Calculated properties

Rh2V3Ta3 (space group R32) by DFT (PBEsol) -> c33 351.9 GPa, c44 133.4 GPa, Poisson's ratio (Hill) 0.298, isotropic aggregate VP 5.535 km/s, polycrystalline shear wave velocity 2.967 km/s, elastic Debye temperature θD 400.4 K
Zn2Pt4MgGe (space group P4/mmm) by DFT (PBEsol) -> c33 240.7 GPa, c44 67.88 GPa, Poisson's ratio (Hill) 0.335
InNb3 (space group P4/mmm) by r2SCAN meta-GGA -> c33 193.9 GPa, c44 67.51 GPa, Poisson's ratio (Hill) 0.318, isotropic aggregate VP 5.170 km/s, polycrystalline shear wave velocity 2.669 km/s, elastic Debye temperature θD 334.3 K
WTa2C3 (space group I4/mmm) by DFT (PBEsol) -> c33 807.4 GPa, c44 165.1 GPa, Poisson's ratio (Hill) 0.245, isotropic aggregate VP 6.576 km/s, polycrystalline shear wave velocity 3.822 km/s, elastic Debye temperature θD 573.0 K
Zn2Ag2Ca (space group I4/mmm) by DFT (PBEsol) -> c33 103.6 GPa, c44 27.01 GPa, Poisson's ratio (Hill) 0.374, isotropic aggregate VP 3.741 km/s, polycrystalline shear wave velocity 1.680 km/s, elastic Debye temperature θD 209.9 K
Ca2NiC2 (space group P-3m1) by DFT (PBEsol) -> c33 407.0 GPa, c44 8.62 GPa, Poisson's ratio (Hill) 0.364
Ir3Nb (space group P63/mmc) by DFT (PBEsol) -> c33 696.3 GPa, c44 180.2 GPa, Poisson's ratio (Hill) 0.251, isotropic aggregate VP 5.716 km/s, polycrystalline shear wave velocity 3.297 km/s, elastic Debye temperature θD 445.7 K
YScCS (space group R3m) by DFT (PBEsol) -> c33 224.4 GPa, c44 92.29 GPa, Poisson's ratio (Hill) 0.218, isotropic aggregate VP 7.210 km/s, polycrystalline shear wave velocity 4.330 km/s, elastic Debye temperature θD 559.7 K
SnLaMg2Ge (space group I4mm) by r2SCAN meta-GGA -> c33 88.87 GPa, c44 17.61 GPa, Poisson's ratio (Hill) 0.303, isotropic aggregate VP 4.266 km/s, polycrystalline shear wave velocity 2.268 km/s, elastic Debye temperature θD 259.6 K
Sn2YCa (space group P4/mmm) by PBEsol+D3(BJ) -> c33 112.3 GPa, c44 41.40 GPa, Poisson's ratio (Hill) 0.271
Al2Ag4La (space group I4/mmm) by DFT (PBEsol) -> c33 192.8 GPa, c44 32.80 GPa, Poisson's ratio (Hill) 0.337, isotropic aggregate VP 4.308 km/s, polycrystalline shear wave velocity 2.136 km/s, elastic Debye temperature θD 268.7 K
Rh3ZrY2 (space group P-3m1) by DFT (PBEsol) -> c33 171.7 GPa, c44 32.78 GPa, Poisson's ratio (Hill) 0.382, isotropic aggregate VP 4.587 km/s, polycrystalline shear wave velocity 2.006 km/s, elastic Debye temperature θD 254.3 K
RbCd4P2As (space group R-3m) by SG4 -> c33 58.29 GPa, c44 19.92 GPa, Poisson's ratio (Hill) 0.277
Co2PdSi2 (space group P4/mbm) by DFT (PBEsol) -> c33 415.1 GPa, c44 80.87 GPa, Poisson's ratio (Hill) 0.317, isotropic aggregate VP 6.646 km/s, polycrystalline shear wave velocity 3.441 km/s, elastic Debye temperature θD 508.6 K
PdAsO4 (space group I41md) by DFT (PBEsol) -> c33 468.1 GPa, c44 61.33 GPa, Poisson's ratio (Hill) 0.375, isotropic aggregate VP 6.132 km/s, polycrystalline shear wave velocity 2.744 km/s, elastic Debye temperature θD 420.6 K
CoIrNb (space group P63/mmc) by DFT (PBEsol) -> c33 542.4 GPa, c44 107.8 GPa, Poisson's ratio (Hill) 0.309, isotropic aggregate VP 5.747 km/s, polycrystalline shear wave velocity 3.022 km/s, elastic Debye temperature θD 421.4 K